Calculated properties

DFT-HSE06 gives Al3As3GaSb [R3m] a mean electron mass of 0.31 electron masses.